* Pd8TeSe (C2), +2% biaxial strain in the (001) plane, other dimensions held: HSE06 density of states N(E) averaged over approximately E$_{F}$ ± 0.2 eV 0.466 states/eV per atom
* Cu$_{5}$Zn$_{4}$In (P4/mmm, #123), +1.6% uniaxial strain along [110]: PBEsol density of states N(E) averaged over approximately E$_{F}$ ± 0.2 eV 0.235 states/eV per atom, uniaxial stress σ (positive in tension) 1.591 GPa
* Au2InBi2 (P21/m), +1.6% biaxial strain in the (100) plane: PBEsol (remark: doubtful) density of states N(E) averaged over approximately E$_{F}$ ± 0.2 eV 0.374 states/eV per atom
* MoRuCoAl (Pmmm): LDA density of states N(E) averaged over approximately E$_{F}$ ± 0.2 eV 0.825 states/eV per atom, Fermi velocity averaged over the Fermi surface 3.286 10⁵ m/s, degree of spin polarisation around E$_{F}$ 21.41 %, VRH shear modulus G 77.39 GPa, VRH Young's modulus 210.6 GPa, maximum local spin moment 1.036 μ_B